Computed values

When NbReS₂Te₂ (No. 31) is calculated with r²SCAN+D3(BJ), the volume is 22.2 Å³/atom.